{"compound": "C-type dysprosium(III) oxide", "system": "Ta at an interstitial site", "method": "r²SCAN with HSE06 band edges", "remark": "a lower state may be missing; an unsure finite-size correction", "zero-phonon line energy E_ZPL for capture of a hole by the defect with charge +4 [eV]": 2.77, "structural relaxation energy after a defect of charge +4 captures a hole [eV]": 1.15, "mean energy of the phonons coupled to hole capture by a centre of charge +4 [meV]": 58, "S (Huang–Rhys, lower bound) for h⁺ capture at q = +4": 19.7, "crossing-point barrier for nonradiative multiphonon hole capture by the center in charge state +4 [eV]": 0.57, "300 K emission peak width (FWHM) for capture of a VBM hole by the +4 charge state [eV]": 0.68}
{"compound": "rock salt magnesia", "system": "substitutional Cd on the Mg site, neutral, 1e20 defects/cm³", "method": "HSE06 (partly with r²SCAN force constants) + T-matrix and Boltzmann transport", "remark": "the same calculation in r2SCAN missed its lab check", "lattice thermal conductivity κL at room temperature for a boundary mean free path of 20 nm [W/mK]": 17.1, "lattice thermal conductivity κL at room temperature for a boundary mean free path of 100 nm [W/mK]": 26.1, "lattice thermal conductivity κL at room temperature for a boundary mean free path of 1000 nm [W/mK]": 33.9}
{"compound": "β-gallia", "system": "substitutional Ni on the Ga site, charge 0, spin 1/2, on the Ga site with 6 O at a mean 2.00 Å, about C1 symmetry, nucleus: O with 3 Ga at 1.88 to 2.13 Å and 1 Ni at 1.89 Å, 1.89 Å from the atom with the most spin", "method": "PBEsol on HSE06 geometries", "remark": "the sign means little, as η is near 1", "electric quadrupole interaction constant eQV_zz/h of O-17 [MHz]": -3.38}
{"compound": "reaction Ti(N(CH3)2)3(Cp)* → Ti(N(CH3)2)2(Cp)* + N(CH3)2* on Si-terminated C54-TiSi2(111)", "method": "r²SCAN+rVV10//rev-vdW-DF2", "remark": "this method puts whole depositions too far uphill", "reaction energy with each species adsorbed separately [eV]": -1.00}
{"compound": "gallium(III) arsenide", "space_group": "F-43m", "system": "ordered alloy formed by replacing 1 out of every 8 Ga atoms with Cd, neutral Ga7CdAs8 cell of symmetry F-43m, in tension along [111], other stresses relaxed", "method": "r²SCAN", "transverse strain ε⊥ orthogonal to [1-10] and the load under an applied tensile strain of 15% [%]": -2.3, "transverse strain ε⊥ orthogonal to [1-10] and the load under an applied tensile strain of 16.2% [%]": -2.3, "transverse strain ε⊥ orthogonal to [1-10] and the load under an applied tensile strain of 17.5% [%]": -2.4}
{"compound": "HCl on unpassivated amorphous HfO₂", "system": "coverage 0.84 per nm², intact", "method": "ωB97M-V//r²SCAN+rVV10", "remark": "not checked against measurements; one small patch, and a learned potential made the glass; at best metastable, as a reacted form is lower in r2SCAN+rVV10", "E_slab+ads − E_slab − E_ads,free [eV]": -0.58}
{"compound": "low-density a-InGaZnO₄ model with ρ = 5.53 g·cm⁻³", "system": "In atom (bonded to 6 O; 2.56 Å from the defect) at interstitial H (charge -1; as a hydroxyl; nearest metals In at 2.6 Å, In at 2.7 Å, In at 2.9 Å, Ga at 3.1 Å and In at 3.3 Å)", "method": "LAK on r²SCAN geometries", "remark": "such values missed their lab check, which had only other elements; a learned potential made the glass; metals trap two of the electrons, and in HSE06 such forms are almost never as stable as charge +1", "nuclear quadrupole interaction constant C_Q(¹¹⁵In) [MHz]": -155}
{"compound": "one Ir atom on a free-standing 1H-WS₂ sheet with an isolated W vacancy", "method": "r²SCAN+rVV10", "remark": "this method missed its lab check; a lower path may be missing", "transition-state energy relative to the isolated atom, for passage through the sheet [eV]": -9.89, "ΔETS for passing through the sheet (ref. bulk Ir) [eV]": -2.31, "relative energy of the pass-through transition state (zero: adatom on pristine sheet) [eV]": -7.08}
{"compound": "V_O near the HfO₂/Si(001) interface", "system": "6.5 Å into the amorphous HfO2 from interface 1, the upper (001) face of Si against HfO2, at a site bonded to 3 Hf", "method": "HISS", "remark": "one site in one model; a lower structure may be missing; the same calculation in HSE06 missed its lab check", "effective U for charge state +1 [eV]": 0.54}
{"compound": "Al[N(CH₃)₂]2F adsorbate on the Al-terminated Al₃Ti(110) slab", "method": "optB88-vdW//rev-vdW-DF2", "remark": "the same calculation in rev-vdW-DF2 missed its lab check", "chemisorption or physisorption energy (negative if bound) [eV]": -2.85, "reaction energy of formation from solid aluminum and the gases CH₄, NH₃, HF and H₂ [eV]": -1.23}
{"compound": "gaseous AlH2Ph⁺", "system": "doublet, cation of: dihydrido(phenyl)aluminium", "method": "ωB97X-D3(BJ)", "Al partial atomic charge (Hirshfeld) [e]": 0.64, "q_Hirshfeld of each terminal H on the central Al [e]": -0.12, "Hirshfeld charge on the phenyl ligand [e]": 0.60, "spin population (Hirshfeld) of the aluminum atom": 0.06, "Hirshfeld spin on each terminal H bound directly to the central Al": 0, "Hirshfeld spin population on the phenyl ligand": 0.93}
{"compound": "c-elemental silicon", "system": "complex of H at an interstitial site and N at an interstitial site, charge 0, C1 symmetry, local vibrational mode: the 2nd highest of 4, a bend or wag of H across its bond to N", "method": "r²SCAN", "remark": "the structure may be metastable in r2SCAN", "mode kinetic energy fraction on the defect H": 0.87, "mode kinetic energy fraction on the defect N": 0.12, "displacement angle θ relative to ⟨111⟩ (defect H) [°]": 7}